Simulation summary

crystal	symmetry	case	functional	remark	result
niobium nitride	P-6m2	In dopant on a Nb site	optB86b-vdW on r²SCAN geometries	not checked against measurements	solution energy (against bulk In and bulk Nb) 5.11 eV
yttrium interstitial in amorphous Pd80Si20	-	seeded in the largest open-volume sites and relaxed, site-averaged	PBEsol on r²SCAN geometries	not checked against measurements; a learned potential made the glass	solution energy (against bulk Y) -1.92 eV; solution energy at the easiest hop's saddle (against bulk Y) -0.89 eV
ScAl	Pm-3m	Au dopant on an Al site	optB86b-vdW on r²SCAN geometries	not checked against measurements	solution energy (against bulk Au and bulk Al) -0.42 eV
trimolybdenum silicide	Pm-3n	interstitial Ni atom	RPBE on r²SCAN geometries	not checked against measurements	solution energy (against bulk Ni) 4.45 eV
titanium diboride	P6/mmm	Zr dopant on a Ti site, chemical potentials bounded by the elemental phases or spontaneous vacancy formation, competing compounds not considered	RPBE on r²SCAN geometries	not checked against measurements; may not be converged with the cell's size	solution energy (Ti-rich, Zr from bulk Zr) 0.62 eV; solution energy (B-rich, Zr from bulk Zr) -2.48 eV
NbC	Fm-3m	Sc on Nb's site	DFT (r2SCAN)	not checked against measurements	solution energy (against bulk Sc and bulk Nb) -0.93 eV
TaSi2	P6222	Sn on Ta's site, rich limits set by the pure elements or spontaneous vacancies, ignoring other compounds	DFT (r2SCAN)	not checked against measurements	solution energy (Ta-rich, Sn from bulk Sn) 5.82 eV; solution energy (Si-rich, Sn from bulk Sn) 4.44 eV
Y2Si2O7 glass	-	one Ar atom, lowest-energy site in one cell, centered 2.56 Å from the nearest atom of the pristine glass, shortest contact Ar–O 2.74 Å	rev-vdW-DF2 on r²SCAN+rVV10 geometries	not checked against measurements; a learned potential made the glass	solution energy (from the free gas, negative if bound) 0.41 eV
iridium oxide	P4_2/mnm	interstitial Ar atom, Ar(g) → Ar at the minimum-energy site, neighbors: 6 O, 6 Ir	r²SCAN+rVV10 on rescaled r²SCAN geometries	not checked against measurements	solution energy (without zero-point energy) 8.92 eV; solution energy (with zero-point energy from r2SCAN) 8.98 eV
an extra Fe atom in amorphous Si3N4	-	charge +1, Fermi level at mid-gap, mean over cells' lowest sites	DD-PBE0 on r²SCAN geometries	not checked against measurements; a learned potential made the glass; the guest binds to a flaw of the glass in some cells	solution energy (against a free Fe atom) -2.54 eV
Ni2Al3	P-3m1	Zn dopant on an Al site, most stable of the symmetry-inequivalent sites	RPBE on r²SCAN geometries	not checked against measurements	solution energy (against bulk Zn and bulk Al) 0.77 eV
molybdenum interstitial in amorphous MgSiO3	-	q = +3, EF = Eg/2 above the VBM, average of the lowest-energy sites of all cells	HSE06 on r²SCAN geometries	not checked against measurements; a learned potential made the glass	solution energy (against a free Mo atom) -3.25 eV